Computed values

S_Si at the coincidence interface of B20 CoSi(001) with O-terminated α-quartz SiO2(0001), solute in place of Si, 0.7 Å away from the interface plane, areal density one solute per 1.54 nm², 8:7 cell matching, rotation angle 0°, SiO2 in-plane strains of 2.9% and 1.8%
functional: r²SCAN
remark: not checked against measurements; an idealized interface, with no sites tried inside the SiO2; the partner has distorted; the host has moments that may be an artifact; the interface was relaxed in a higher electronic state; the solute relaxes over 1 Å off that site
segregation energy E_seg (zero: solute substituting in bulk CoSi, negative: bound): -1.75 eV